{"compound": "cesium mercury uranium iodide (CsHg₂UI₆)", "space_group": "R3̄", "method": "r²SCAN+U", "E(VB) − E(VB−1) in the spin channel of the valence-band maximum [eV]": 0.00}
{"compound": "copper iron bromide (CuFeBr₄)", "space_group": "I4̄", "method": "r²SCAN+U+rVV10", "E(VB) − E(VB−1) in the spin channel of the valence-band maximum [eV]": 0.00}
{"compound": "cesium uranium chloride (Cs₃UCl₆)", "space_group": "P2₁/c", "method": "r²SCAN+U", "E(VB) − E(VB−1) in the spin channel of the valence-band maximum [eV]": 0.00}
{"compound": "Cs2KVF6", "space_group": "R-3m", "method": "r²SCAN+U", "E(VB) − E(VB−1) in the spin channel of the valence-band maximum [eV]": 0.00}
{"compound": "MnVO3", "space_group": "P-1", "method": "r²SCAN+U", "E(VB) − E(VB−1) in the spin channel of the valence-band maximum [eV]": 0.00}
{"compound": "Sr₂GaCmO₅", "space_group": "Fmmm", "method": "r2SCAN", "E(VB) − E(VB−1) in the spin channel of the valence-band maximum [eV]": 0.10}
{"compound": "BaLaZnRuO₆", "space_group": "I4̄", "method": "r2SCAN", "E(VB) − E(VB−1) in the spin channel of the valence-band maximum [eV]": 0.01}
{"compound": "strontium copper rhodium oxide (Sr₃Cu₂RhO₉)", "space_group": "P3̄m1", "method": "r2SCAN", "E(VB) − E(VB−1) in the spin channel of the valence-band maximum [eV]": 0.01}
{"compound": "RbCr3S3", "space_group": "P63/m", "method": "r2SCAN", "E(VB) − E(VB−1) in the spin channel of the valence-band maximum [eV]": 0.00}
{"compound": "titanium vanadium oxide (Ti₂VO₅)", "space_group": "C2/c", "method": "r²SCAN+U", "E(VB) − E(VB−1) in the spin channel of the valence-band maximum [eV]": 0.00}
{"compound": "sodium zirconium vanadium selenide (Na₃ZrV₂Se₆)", "space_group": "C2/m", "method": "r2SCAN", "E(VB) − E(VB−1) in the spin channel of the valence-band maximum [eV]": 0.00}
{"compound": "C₁₆H₂₈CoN₁₀O₁₀", "space_group": "P1̄", "method": "r²SCAN+rVV10", "E(VB) − E(VB−1) in the spin channel of the valence-band maximum [eV]": 0.16, "ΔE to VB top of opposite spin [eV]": 0.67}